Cu2Ag2Zn (space group I4/mmm), on the lattice of Pd2Ag2Zn | HSE06 | lowest zone-center optical phonon frequency (negative if imaginary): 72.49 cm^-1
Lu2In2Se5S (space group Cm) | r2SCAN+D3(BJ) | lowest zone-center optical phonon frequency (negative if imaginary): 28.32 cm^-1
LuCoPO (space group P4/nmm), +1.5% biaxial strain in the (001) plane, other dimensions held | PBEsol | lowest zone-center optical phonon frequency (negative if imaginary): 61.36 cm^-1
SrNiRuGe2 (space group I-4m2), -3% biaxial strain in the (001) plane | MACE-MPA-0 (machine-learned potential) | lowest zone-center optical phonon frequency (negative if imaginary): 110.3 cm^-1